Simulation summary

Q: What does LDA give for SrPb<sub>4</sub>SeS<sub>4</sub> in #44 (remark: doubtful: it includes the strain energy of another functional's geometry)?
A: The mixing energy relative to SrPb<sub>4</sub>Se<sub>5</sub> and SrPb<sub>4</sub>S<sub>5</sub> in the Immm structure is -0.218 meV atom⁻¹.